the dissociation step *Ir(CH₂CHCH₂)(CH₂CHCH) → *Ir(CH₂CHCH₂) + *CH₂CHCH on the (211) facet of Ir was studied in r²SCAN+rVV10//rev-vdW-DF2 (remark: this method puts whole depositions too far uphill), where its reaction energy relative to isolated adsorbed species, without coadsorbate interactions equals -0.39 eV. Within HSE06 (relaxed in HSE06), N_O in amorphous In-Ga-Zn-O (In:Ga:Zn = 1:1:4) (O site originally coordinated by Ga (1.84 Å), two Zn (1.99 and 2.25 Å) and In (2.18 Å)) (remark: a learned potential made the glass; not checked against measurements, and a related check on crystals missed; the RPA puts such levels lower in energy; one site in one model) is found to have a transition level (-1/+1) below Ec of 1.16 eV. the gas-phase EI fragmentation SnCl₂I + e⁻ → [SnClI]⁺ + Cl + 2e⁻ was studied in PBE0-D3(BJ)//ωB97X-D3(BJ) (remark: not checked against measurements), where its thermodynamic threshold energy at 0 K equals 11.18 eV. Mn at the (112̄2)[11̄00] symmetric tilt grain boundary in hcp Ru (solute in place of Ru, solute density per area 4.23 nm⁻²) was studied in LDA + Landauer transport (remark: the same calculation in r2SCAN missed its lab check on pure metals' clean boundaries; the functionals differ widely on the added resistance; what a magnetic solute adds depends strongly on the functional; may not be converged), where its spin-up specific resistance equals 0.868 fΩ m² and its spin-down areal resistance equals 1.06 fΩ m². Within r²SCAN + a Boltzmann size-effect model, dinickel boride (space group I4/mcm, no. 140) ((100)-oriented single crystal, current direction [001], completely diffuse boundary scattering at the surfaces) (remark: not checked against measurements; its bulk resistivity comes from a calculation that missed its lab check) is found to have a 295 K resistivity of a 5 nm-thick film of 10.6 micro-ohm cm, a 295 K resistivity of a 10 nm-thick film of 8.45 micro-ohm cm and a 295 K resistivity of a 20 nm-thick film of 7.27 micro-ohm cm. an isolated pair of neutral Ar and Re atoms (lowest electronic state found, relative to the separate atoms) was studied in scalar-relativistic MP2 (remark: not checked against measurements), where its interatomic potential at 0.5 Å equals 1823.6 eV, its interatomic potential at 0.6 Å equals 1008.6 eV, its interatomic potential at 0.7 Å equals 596.2 eV, its interatomic potential at 0.8 Å equals 361.4 eV and its interatomic potential at 0.9 Å equals 222.9 eV. Ru2Al3 (space group I4/mmm) was studied in r²SCAN + spin-orbit coupling (remark: not checked against measurements), where its total Fermi surface area, summed over both spins equals 17.7 Å⁻², its mean Fermi velocity vF equals 6.55 ×10⁵ m/s and its DOS at EF equals 0.234 states/(eV atom). Within PBE0-D3(BJ), the gas-phase reaction Zr(OMe)3(OtBu) → Zr(OMe)2(OtBu) + OMe (remark: not checked against measurements) is found to have a DH_298 (bond dissociation enthalpy) of 447.9 kJ mol⁻¹ and an entropy of reaction at 298 K and 1 bar of 182 J/(mol K). Within dielectric-dependent range-separated hybrid r²SCAN, isolated fluorine adatom on an unsupported 2H-WS₂ monolayer is found to have a most positive thermodynamically stable charge of 1 e and a lowest accessible stable charge state q of -1 e. Within r²SCAN+rVV10, the reaction N(g) → N(surface) on initially bare Cu(111), after adsorbing 1.5 N per nm² (0.66 nm² cell) (remark: this method missed its lab check) is found to have an average reaction energy from zero to this coverage of -3.58 eV. Within LAK on r²SCAN geometries, an O vacancy (charge +1; the missing O was bonded to 2 In, 1 Ga and 1 Zn; nearest metals In at 2.0 Å, In at 2.0 Å, Ga at 2.2 Å, Zn at 2.5 Å and Zn at 3.6 Å) in amorphous In-Ga-Zn-O (In:Ga:Zn = 1:3:2) (remark: not checked against measurements; a learned potential made the glass; this form is never the stable one in HSE06) is found to have a square root of the second central moment of the full EPR spectrum due to In, Ga and H hyperfine interactions of 410.8 mT, a root-mean-square width of the entire electron spin resonance spectrum arising from indium, gallium and hydrogen hyperfine interactions (neglecting the nucleus that broadens it most) of 94.3 mT and a spin participation ratio (as a fraction of a cell of about 170 atoms) of 0.045. w-AlN:Sc with Sc at 25% of cation sites (uniform switching path through layered-hexagonal, (0001) film, ε_biax = +2%, one quasirandom Al₃₆Sc₁₂N₄₈ cell) was studied in DFT (LDA) (remark: not checked against measurements), where its polarisation switching barrier equals 111.6 meV per formula unit and its E_reversed − E_initial (dopants fixed in place) equals 3.3 meV per formula unit. the dissociation of gaseous WO₂S⁺ into WO₂ and S⁺ was studied in ωB97M-V//ωB97X-D3(BJ) (remark: not checked against measurements; spin-contaminated), where its dissociation energy at 0 K equals 5.10 eV. polar orthorhombic HfO₂ (space group Pca2_1) with 12.5% of the cations replaced by La and 12.5% by Nb (zero stress, one Hf₂₄La₄Nb₄O₆₄ special quasirandom structure (SQS)) was studied in r²SCAN+rVV10, where its average volume per cation equals 34.45 Å^3 and its average polar anion displacement relative to the fluorite structure equals 0.276 Å. Within PBEsol + spin-orbit coupling + Landauer transport, the fcc Ir(111) / 4 atomic planes of fcc Rh(111) / fcc Ir(111) junction (in bottom-up order, at most 0.8% strain, no twist between close-packed rows, electrodes mutually aligned) (remark: the same calculation in r2SCAN missed its lab check on sharp joins of pure metals; an idealized interface) is found to have a RA product of 0.0712 fΩ m², a mean probability of electron backscattering at the interface of 11.5 % and an area-normalized Landauer conductance of 1.617 ×10¹⁵ S/m². Interstitial Cl in Mo3Al (space group Pm-3n) was studied in LAK + defect scattering theory (remark: not checked against measurements), where its dilute-limit defect resistivity per at.% equals 44.6 μΩ cm per at.%.